DFT results

As measured, Si3N4 (amorphous) has an electron affinity of 2.1 eV. At the PW91 level, a β-silicon nitride(0001) slab (4.4-Å-thick slab) shows an EA of 4.68 eV.

At the LDA level, the (112̄0) surface plane of Ti-Ta-W compound Ti₂TaW₃ (P3m1, #156) (4.5-Å-thick slab) shows an average DOS within approximately ±0.2 eV of the Fermi level of 1.462 states/eV per atom.

At the GGA-PBE level, the (11-20) surface of LiBiO3 (R-3c) (8.2 Å film) shows a surface energy of 1.00 J m⁻².

At the PW91 level, the lanthanum lutetium zirconium oxide LaLuZr₂O₇ (Imma, #74) (remark: doubtful) shows a hole effective mass (harmonic mean over directions) of 1.341 m_e.

At the PET-OMat-S (machine-learned potential) level, the (0001) surface plane of Li-In compound Li₅In₄ (P3̄m1, #164) (8.8-Å-thick slab) shows a surface energy of 0.48 J m⁻².

At the GGA-PBE level, the (100) surface of In2GaAs3 (Imm2) (6.4 Å film) shows a surface energy of 0.50 J m⁻².

At the PET-OMat-S (machine-learned potential) level, Pd substituting for Au (next to 4 Au and 8 Pt) in Pt5Au3 (I4/mmm) (1 in 12) shows a substitution energy E_sub of -0.20 eV.

At the r2SCAN+rVV10 level, the Ag-Cu-Au-In compound Ag₃Cu₂AuIn₂ (Pmm2, #25) shows an average DOS within approximately ±0.4 eV of the Fermi level of 0.267 states/eV per atom.